Formula; Space group; Functional; E_form [eV per atom]
Be1 F4 Sn1; R3; r²SCAN+rVV10; -2.94
Cs1 F3 Mg1; Pm-3m; r2SCAN; -3.46
La5 O12 W2; C2/m; r²SCAN+U; -3.30
Ta9S5; Aem2; r2SCAN; -0.77
Hf2 N4 Rb1 Ta1; P-6m2; r²SCAN+rVV10; -1.54
C8 Ta1 W7; P-6m2; r2SCAN; -0.19
CsCeZnS3; Cmcm; r2SCAN; -1.76
Al2 Au1 Ru1; P4/mmm; r2SCAN; -0.61